optB88-vdW run on AgZn3 in P-6m2, +2.4% biaxial strain in the (0001) plane finished: mean in-plane stress, positive in tension = 2.162 GPa
PBE run on monoclinic ordered Sc0.8In0.2N in C2/m, #12, +1.6% (001) biaxial strain, out-of-plane dimension fixed finished: mean in-plane stress, positive in tension = 6.813 GPa
LDA run on tetragonal CCOC in I4/mmm, #139, +2% (001) biaxial strain, out-of-plane dimension fixed (remark: doubtful) finished: mean in-plane stress, positive in tension = 5.145 GPa
PBE run on trigonal GaIn2As2Sb in P-3m1, #164, (0001) plane strained biaxially by -2.4% finished: mean in-plane stress, positive in tension = -1.669 GPa
PBE run on monoclinic indium copper oxide InCu3O2 in P2, #3, +3.6% (001) biaxial strain, out-of-plane dimension fixed finished: mean in-plane stress, positive in tension = 3.589 GPa
PBE run on rhombohedral iron sesquisulfide in R-3c, #167, +1.6% (0001) biaxial strain, out-of-plane dimension fixed finished: mean in-plane stress, positive in tension = 5.220 GPa
r2SCAN run on beta-tridymite silicon dioxide in P63/mmc, #194, (10-10) plane strained biaxially by -0.8% finished: mean in-plane stress, positive in tension = -1.968 GPa
PBE+D3(BJ) run on hcp copper, +1.6% (0001) biaxial strain, out-of-plane dimension fixed (remark: doubtful) finished: mean in-plane stress, positive in tension = 6.421 GPa
PBE+D3(BJ) run on tetragonal GePbCSn in P-4m2, #115, (001) plane strained biaxially by -0.8% finished: mean in-plane stress, positive in tension = -0.626 GPa
r2SCAN run on HfSiSe in P4/nmm, +2% biaxial strain in the (001) plane, other dimensions held finished: mean in-plane stress, positive in tension = 5.652 GPa
LDA run on Cs2Sn2Br3I3 in Pmmm, +0.75% biaxial strain in the (001) plane finished: mean in-plane stress, positive in tension = 0.384 GPa
PBEsol run on tetragonal ZrHfSi2O8 in I-4m2, #119, (001) plane strained biaxially by +3% finished: mean in-plane stress, positive in tension = 9.927 GPa
PBE run on HfWO5 in Pm, +2% biaxial strain in the (100) plane finished: mean in-plane stress, positive in tension = 3.977 GPa
LDA run on Ge2Ga2Te5 in P-3m1, -1.2% biaxial strain in the (0001) plane finished: mean in-plane stress, positive in tension = -1.141 GPa
PBE run on ZnCuRh4O8 in F-43m, -1.2% biaxial strain in the (111) plane (remark: doubtful) finished: mean in-plane stress, positive in tension = -2.660 GPa
PBE+D3(BJ) run on orthorhombic In2NAs in Pmn21, #31, (001) plane strained biaxially by +3.6% finished: mean in-plane stress, positive in tension = 4.363 GPa